[r²SCAN on HSE06 geometries] diamond cubic Si [Fd-3m], interstitial Ru, charge 0, spin 1, about Td symmetry, nucleus: Si with 4 Si at 2.36 Å, 6.08 Å from the atom with the most spin, mean of 24 alike: spin density integrated over the atom's Voronoi cell = 0.004 electrons